DFT results

r²SCAN+rVV10 predicts that wurtzite GaN with Li on 12.5% of the cation sites and P on 12.5% of the cation sites (stress-free, one quasi-random Ga36Li6P6N48 cell) has a density of 5.328 g/cm³, an effective polar phonon frequency (perpendicular to c) of 509 cm-1 and an effective polar phonon frequency (along c) of 443 cm-1.

r²SCAN+rVV10 gives the P21/c monoclinic phase of HfO2 with Sc dopants on 9.38% of cation sites and P co-dopants on 9.38% (zero pressure, one Hf26Sc3P3O64 SQS) a density of 8.970 g/cm³ and an effective polar phonon frequency of 351 cm-1.

DFT (PBEsol) predicts that randomly placed Mo atoms on Al sites in RuAl in Pm-3m (2.8 per 100 lattice sites, or 6% of the Al sites) has a density of 8.25 g/cm³ and a volume change from the perfect crystal with as many sites (uncertain by 0.5 points or more) of 0.6 %.

r²SCAN+rVV10 predicts that tetragonal (P42/nmc) ZrO2 with La on 6.25% of the cation sites and compensating vacancies on 1.56% of the O sites, with the dopants filling adjacent cation planes in turn, normal to the polar phase's c axis (stress-free, Zr30La2O63 cell) has a density of 6.115 g/cm³ and an effective polar phonon frequency of 225 cm-1.

r²SCAN+rVV10 predicts that wurtzite Al0.67Sc0.33N co-doped with Zn on 2.08% of cation sites and O on 2.08% of anion sites (zero pressure, one Al31Sc16ZnN47O SQS) has a density of 3.451 g/cm³, an effective polar phonon frequency (perpendicular to c) of 609 cm-1 and an effective polar phonon frequency (along c) of 469 cm-1.

r²SCAN+rVV10 gives Sn:HfO2, monoclinic P21/c, with Sn on 3.12% of cation sites and uncompensated V_O on 1.56% of O sites (zero pressure, one Hf31SnO63 SQS) a density of 10.110 g/cm³ and an effective polar phonon frequency of 338 cm-1.

rev-vdW-DF2 predicts that solid Bi(C7H14NS2)3 (C7H14NS2 has SMILES CCCCN(CC)C(=S)[S-]) (molecular crystal, space group P-1, 2 formula units per primitive cell) has a density of 1.688 g/cm³.

r²SCAN+rVV10 gives ZrO2 (Pca2₁) doped with Sn at 12.5% of the cation sublattice (zero pressure, one Zr28Sn4O64 SQS) a density of 6.196 g/cm³ and an effective polar phonon frequency of 297 cm-1.

r²SCAN+rVV10 gives magnesium- and germanium-codoped wurtzite AlN, with 12.5% and 12.5% of cation sites occupied, respectively (zero pressure, one Al36Mg6Ge6N48 SQS) a density of 3.594 g/cm³, an effective polar phonon frequency (perpendicular to c) of 639 cm-1 and an effective polar phonon frequency (along c) of 593 cm-1.

r²SCAN+rVV10 gives Hf0.5Zr0.5O2 (Pca2₁) doped with Si at 6.25% of the cation sublattice ((111) film, -2% biaxial strain, one Hf15Zr15Si2O64 SQS) a density of 8.119 g/cm³ and an effective polar phonon frequency of 283 cm-1.

r²SCAN+rVV10 gives ZrO2 (Pca2₁) doped with Ge at 6.25% of the cation sublattice ((111) film, -1% biaxial strain, one Zr30Ge2O64 SQS) a density of 6.062 g/cm³ and an effective polar phonon frequency of 297 cm-1.

r²SCAN+rVV10 gives monoclinic (P21/c) Hf0.5Zr0.5O2 with Al on 6.25% of the cation sites and Ta on 6.25% of the cation sites (clamped to the polar phase's (001) plane at -2% biaxial strain, in its own lowest orientation, one quasi-random Hf14Zr14Al2Ta2O64 cell) a density of 8.137 g/cm³ and an effective polar phonon frequency of 360 cm-1.

DFT (PBEsol) predicts that anti-site disordering in Al3Ta (tantalum trialuminide) in I4/mmm (D0₂₂ structure, long-range order parameter S = 0.75, with 1 for perfect order and 0 for a random alloy) has a density of 6.82 g/cm³ and a volume change from the perfect crystal with as many sites (uncertain by 0.5 points or more) of 2.2 %.

r²SCAN+rVV10 predicts that polar o-Hf0.5Zr0.5O2 with 3.12% of the cations replaced by Sr and 1.56% of the O sites left vacant as compensation ((001) film, +2% biaxial strain, one Zr16Hf15SrO63 SQS) has a density of 7.819 g/cm³ and an effective polar phonon frequency of 280 cm-1.

r²SCAN+rVV10 predicts that polar orthorhombic (Pca21) HfO2 with Pb on 6.25% of the cation sites and compensating vacancies on 3.12% of the O sites (stress-free, one quasi-random Hf30Pb2O62 cell) has a density of 10.485 g/cm³ and an effective polar phonon frequency of 300 cm-1.

r²SCAN+rVV10 gives polar o-HfO2 with 18.8% of the cations replaced by In and 4.69% of the O sites left vacant as compensation (zero pressure, one Hf26In6O61 SQS) a density of 9.778 g/cm³ and an effective polar phonon frequency of 276 cm-1.

r²SCAN+rVV10 predicts that wz-GaN with a cation-site Sc concentration of 16.7% ((0001) film, -2% biaxial strain, one Ga40Sc8N48 SQS) has a density of 5.761 g/cm³, an effective polar phonon frequency (perpendicular to c) of 570 cm-1 and an effective polar phonon frequency (along c) of 533 cm-1.

r²SCAN+rVV10 gives polar orthorhombic (Pca21) ZrO2 with Ce on 12.5% of the cation sites, with the dopants filling adjacent cation planes in turn, normal to the polar phase's b axis (stress-free, Zr28Ce4O64 cell) a density of 6.159 g/cm³ and an effective polar phonon frequency of 280 cm-1.

r²SCAN+rVV10 gives tetragonal (P42/nmc) ZrO2 with Mg on 3.12% of the cation sites and compensating vacancies on 1.56% of the O sites (clamped to the polar phase's (001) plane at 0% biaxial strain, in its own lowest orientation, one quasi-random Zr31MgO63 cell) a density of 5.931 g/cm³ and an effective polar phonon frequency of 198 cm-1.

rev-vdW-DF2 predicts that solid Al(PMe3)Cl3 (molecular crystal in the P21/m structure, primitive cell of 2 formula units) has a density of 1.525 g/cm³, a lattice constant along the unique axis of 10.197 Å and a lowest optical phonon wavenumber at Γ of 41 cm-1.

r²SCAN+rVV10 gives polar o-Hf0.5Zr0.5O2 with 6.25% of the cations replaced by Gd and 1.56% of the O sites left vacant as compensation ((001) film, 0% biaxial strain, one Hf15Zr15Gd2O63 SQS) a density of 8.206 g/cm³ and an effective polar phonon frequency of 301 cm-1.

r²SCAN+rVV10 predicts that wurtzite AlN with B on 4.17% of the cation sites and Gd on 4.17% of the cation sites (stress-free, one quasi-random Al44B2Gd2N48 cell) has a density of 3.635 g/cm³, an effective polar phonon frequency (perpendicular to c) of 640 cm-1 and an effective polar phonon frequency (along c) of 600 cm-1.

r²SCAN+rVV10 gives wz-Al0.75Sc0.25N with a cation-site Y concentration of 8.33% ((0001) film, -1% biaxial strain, one Al32Sc12Y4N48 SQS) a density of 3.611 g/cm³, an effective polar phonon frequency (perpendicular to c) of 602 cm-1 and an effective polar phonon frequency (along c) of 493 cm-1.

r²SCAN+rVV10 gives magnesium- and tungsten-codoped wurtzite GaN, with 6.25% and 2.08% of cation sites occupied, respectively (zero pressure, one Ga44Mg3WN48 SQS) a density of 6.035 g/cm³, an effective polar phonon frequency (perpendicular to c) of 539 cm-1 and an effective polar phonon frequency (along c) of 510 cm-1.

DFT (PBEsol) gives random substitution of nickel by silicon in NiSi (nickel monosilicide) in Pnma (defect-to-lattice-site ratio 12.0:100, corresponding to 24% of the nickel positions) (remark: many defects may have changed form on relaxing; a cell changed shape, which a film might not allow) a density of 5.08 g/cm³ and a volume change from the perfect crystal with as many sites (uncertain by 0.5 points or more) of 9.7 %.

r²SCAN+rVV10 predicts that Sc-doped wurtzite AlN with Sc on 25% of cation sites, filling adjacent (0001) planes one after another (Al36Sc12N48 supercell, cell shape and volume relaxed to zero stress) has a density of 3.338 g/cm³, an effective polar phonon frequency (perpendicular to c) of 618 cm-1 and an effective polar phonon frequency (along c) of 575 cm-1.

r²SCAN+rVV10 predicts that polar orthorhombic (Pca21) Hf0.5Zr0.5O2 with uncompensated vacancies on 4.69% of the O sites (stress-free, one quasi-random Hf16Zr16O61 cell) has a density of 8.250 g/cm³ and an effective polar phonon frequency of 317 cm-1.

r²SCAN+rVV10 predicts that amorphous-phase InGaZnO4 (5 cells, 105 atoms per cell) (remark: a learned potential made the glass) has a density of 6.11 g/cm³.

DFT (PBEsol) predicts that vacancies created by randomly removing Al atoms in Cu3Al in Pmmn (defect-to-lattice-site ratio 6.2:100, corresponding to 25% of the aluminum positions) has a density of 7.56 g/cm³ and a volume change from the perfect crystal with as many sites (uncertain by 0.5 points or more) of -2.8 %.

r²SCAN+rVV10 gives P42/nmc-phase Hf0.5Zr0.5O2 whose cation sites are 6.25% Al and whose O sites are 1.56% vacant, the vacancies compensating the dopant (polar-phase (001) in-plane lattice, ε_∥ = -2%, this phase in its lowest-energy epitaxial orientation, single quasirandom Hf15Zr15Al2O63 supercell) a density of 8.238 g/cm³ and an effective polar phonon frequency of 225 cm-1.

r²SCAN+rVV10 predicts that wurtzite AlN with Sr on 8.33% of the cation sites and Si on 8.33% of the cation sites (stress-free, one quasi-random Al40Sr4Si4N48 cell) has a density of 3.504 g/cm³, an effective polar phonon frequency (perpendicular to c) of 614 cm-1 and an effective polar phonon frequency (along c) of 538 cm-1.

r²SCAN+rVV10 gives P6_3mc AlN ((0001) thin film under +3% biaxial strain) a density of 3.151 g/cm³, an effective polar phonon frequency (perpendicular to c) of 629 cm-1 and an effective polar phonon frequency (along c) of 587 cm-1.